Relaxed structures from a DFT study of Si2H6 adsorbed on Co/Si-terminated CoSi(100) precovered with 4.3 PF3 per nm²

They can include metastable forms and reference structures, such as a clean host or a free molecule. Learned potentials proposed many of the starting structures, and made any amorphous part.

A slab (Co48F15H6P5Si50), relaxed in rev-vdW-DF2 with the first 48 atoms held:
124
Lattice="12.4992 0 0 -3.1248 9.3744 0 0 0 27.5" pbc="T T F"
Co 0 2.219 6
Co 6.25 2.219 6
Co 3.125 5.344 6
Co 9.374 5.344 6
Co 0 8.469 6
Co 6.25 8.469 6
Si 0.983 0 6.055
Si 7.232 0 6.055
Si 4.107 3.125 6.055
Si 10.357 3.125 6.055
Si 0.983 6.25 6.055
Si 7.232 6.25 6.055
Si 4.687 0.58 6.874
Si 10.937 0.58 6.874
Co 2.468 1.562 6.929
Co 8.718 1.562 6.929
Si 1.562 3.704 6.874
Si 7.812 3.704 6.874
Co -0.657 4.687 6.929
Co 5.593 4.687 6.929
Si -1.562 6.829 6.874
Si 4.687 6.829 6.874
Co 2.468 7.812 6.929
Co 8.718 7.812 6.929
Co 4.687 2.468 8.21
Co 10.937 2.468 8.21
Co 1.562 5.593 8.21
Co 7.812 5.593 8.21
Co -1.562 8.718 8.21
Co 4.687 8.718 8.21
Si 0.58 1.562 8.264
Si 6.829 1.562 8.264
Si 3.704 4.687 8.264
Si 9.954 4.687 8.264
Si 0.58 7.812 8.264
Si 6.829 7.812 8.264
Co 5.344 0 9.138
Co 11.594 0 9.138
Si 3.125 0.983 9.084
Si 9.374 0.983 9.084
Co 2.219 3.125 9.138
Co 8.469 3.125 9.138
Si 0 4.107 9.084
Si 6.25 4.107 9.084
Co -0.906 6.25 9.138
Co 5.344 6.25 9.138
Si 3.125 7.232 9.084
Si 9.374 7.232 9.084
Co 0.015 2.223 10.421
Co 6.263 2.225 10.422
Co 3.139 5.348 10.421
Co 9.387 5.332 10.415
Co 0.015 8.476 10.425
Co 6.266 8.47 10.426
Si 0.988 0.003 10.49
Si 7.236 0.009 10.489
Si 4.113 3.137 10.497
Si 10.36 3.132 10.498
Si 7.233 6.24 10.488
Si 0.987 6.256 10.495
Si 4.709 0.571 11.299
Si 10.959 0.563 11.288
Co 2.461 1.571 11.342
Co 8.717 1.561 11.348
Si 1.577 3.697 11.301
Si 7.827 3.683 11.31
Co -0.664 4.699 11.347
Si -1.553 6.819 11.301
Si 4.7 6.813 11.301
Co 8.733 7.776 11.289
Co 5.587 4.689 11.363
Co 2.457 7.814 11.351
Co 4.732 2.446 12.606
Co 10.99 2.462 12.603
Co 1.612 5.568 12.608
Co 7.86 5.563 12.599
Co -1.525 8.704 12.608
Co 4.711 8.695 12.586
Si 6.851 7.757 12.838
Si 0.599 1.509 12.879
Si 6.849 1.496 12.89
Si 3.73 4.622 12.918
Si 9.969 4.632 12.9
Si 0.598 7.744 12.881
Si 3.194 0.891 13.41
Si 9.477 0.859 13.415
Si 0.069 4.038 13.44
Si 3.207 7.138 13.443
Si 9.427 7.164 13.416
Co 8.452 9.286 13.404
Si 6.336 4.019 13.469
Co 2.224 3 13.566
Co 8.491 2.99 13.57
Co -0.899 6.145 13.57
Co 5.378 6.151 13.561
Co 2.225 9.248 13.571
P 5.341 0.105 15.628
P 8.907 2.822 15.603
P 2.224 3.009 15.63
P -0.835 6.502 15.61
P 5.697 6.502 15.575
F 10.422 2.914 16.053
F 5.602 7.987 16.102
F 5.89 1.452 16.243
F 7.101 6.173 16.214
F -1.521 7.818 16.163
F 0.558 6.689 16.328
F 3.95 0.111 16.387
F 8.583 1.475 16.375
F 1.513 1.834 16.413
F 3.589 3.018 16.42
F 1.542 4.201 16.413
F -1.483 5.505 16.645
F 2.961 8.482 16.596
F 8.303 3.808 16.673
F 4.787 5.821 16.668
H 8.504 9.207 17.107
Si 8.234 9.296 18.579
H 10.977 1.33 18.899
H 7.077 8.404 18.895
H -1.966 7.262 19.441
H 1.895 0.198 19.516
Si -2.371 8.653 19.806
H -2.665 8.698 21.269
